Calculated properties

Calculations on Si: silicon with 1 B and 1 F added, and 3 Si removed, in charge state −1, structure 4da3d6 with PBEsol yield an energy referenced to the starting point of -0.03 eV.
With PBEsol, we obtain for Ru: the Ru(0001) surface with 1 Cl, 1 O and 2 H added, structure 5d933b an energy referenced to the starting point of 0.37 eV.
With PBEsol, we obtain for HfO2: monoclinic HfO2 with 1 N and 1 H added, structure 694cde an energy referenced to the starting point of -0.18 eV.
Calculations on SiO2: α-quartz with 2 O and 2 H added, structure 043125 with PBEsol yield an energy referenced to the starting point of 0.64 eV.
With PBEsol, we obtain for InP: InP with 1 Be, 1 Mg and 2 H added, and 2 In removed, structure b7007a an energy referenced to the starting point of 0.18 eV.
With r2SCAN, we obtain for Al2O3: α-Al2O3 with 1 Hf and 1 Mg added, and 3 Al removed, in charge state −1, structure e86e13 an energy referenced to the starting point of 0.29 eV.
Calculations on Cu: the Cu(111) surface with 2 C and 3 O added, structure 61c202 with PBEsol yield an energy referenced to the starting point of 1.68 eV.
Calculations on TiN: the TiN(001) surface with 1 Al and 2 H added, structure dca672 with PBEsol yield an energy referenced to the starting point of -0.64 eV.
Calculations on Ge: germanium with 2 C and 1 P added, and 4 Ge removed, in charge state +1, structure 8beb83 with PBEsol yield an energy referenced to the starting point of -0.10 eV.
Calculations on WSe2: monolayer WSe2 with 2 Nb added, and 1 Se and 2 W removed, structure 4c5a3a with PBEsol yield an energy referenced to the starting point of -3.51 eV.
Calculations on SiC: 4H-SiC with 3 Si added and 2 C removed, structure ed0d0a with PBEsol yield an energy referenced to the starting point of -1.99 eV.
With PBEsol, we obtain for BN: monolayer hexagonal BN with 1 C, 1 N and 1 H added, structure d0d9b8 an energy referenced to the starting point of 0.25 eV.
With PBEsol, we obtain for AlN: AlN with 1 C, 1 Sc and 3 H added, and 1 Al removed, structure 7ef8fc an energy referenced to the starting point of -0.37 eV.
Calculations on GaN: GaN with 2 C added and 1 N removed, structure 397de9 with r2SCAN yield an energy referenced to the starting point of -0.59 eV.
Calculations on ZrO2: monoclinic ZrO2 with 2 Al and 1 Cl added, and 2 Zr removed, in charge state −1, structure b98b2e with r2SCAN yield an energy referenced to the starting point of -1.85 eV.
With PBEsol, we obtain for MoS2: monolayer MoS2 with 3 O and 1 Si added, structure c11305 an energy referenced to the starting point of -0.31 eV.